First-principles data

HSE06 + spin-orbit coupling run on SrTiGeO5 in P21/c, electrons finished: Seebeck coefficient at 600 K (doping 1e+18 per cm³) = -672 μV/K, Seebeck coefficient at 600 K (doping 1e+19 per cm³) = -474 μV/K, Seebeck coefficient at 600 K (doping 1e+20 per cm³) = -284 μV/K, Seebeck coefficient at 600 K (doping 1e+21 per cm³) = -130 μV/K
r2SCAN + spin-orbit coupling run on ErAlGe in Cmcm, holes (remark: The undoped crystal's own electrons and holes change the coefficient by 10 μV/K or more up to 10²¹ per cm³ at 300 K, up to 10²¹ at 600 K and up to 10²¹ at 900 K, and the second set's often at heavier doping and lower temperature too. Those values hang on the overlap, and on giving electrons and holes the same relaxation time. r2SCAN can close a real gap) finished: Seebeck coefficient at 600 K (doping 1e+18 per cm³) = 11 μV/K, Seebeck coefficient at 600 K (doping 1e+19 per cm³) = 11 μV/K, Seebeck coefficient at 600 K (doping 1e+20 per cm³) = 11 μV/K, Seebeck coefficient at 600 K (doping 1e+21 per cm³) = 11 μV/K
r2SCAN + spin-orbit coupling run on ZrP2O6F2 in P-3m1, conduction-band electrons finished: Seebeck coefficient at 600 K (doping 1e+18 per cm³) = -657 μV/K, Seebeck coefficient at 600 K (doping 1e+19 per cm³) = -459 μV/K, Seebeck coefficient at 600 K (doping 1e+20 per cm³) = -263 μV/K, Seebeck coefficient at 600 K (doping 1e+21 per cm³) = -89 μV/K
r2SCAN + spin-orbit coupling run on perovskite BiSrO3, conduction-band electrons (remark: The undoped crystal's own electrons and holes change the coefficient by 10 μV/K or more up to 10¹⁸ per cm³ at 600 K and up to 10¹⁹ at 900 K, and the second set's often at heavier doping and lower temperature too. Those values hang on the gap, and on giving electrons and holes the same relaxation time. r2SCAN usually makes a gap too narrow. HSE06 gives these bands a gap of 1.06 eV) finished: Seebeck coefficient at 600 K (doping 1e+18 per cm³) = -459 μV/K, Seebeck coefficient at 600 K (doping 1e+19 per cm³) = -306 μV/K, Seebeck coefficient at 600 K (doping 1e+20 per cm³) = -154 μV/K, Seebeck coefficient at 600 K (doping 1e+21 per cm³) = -69 μV/K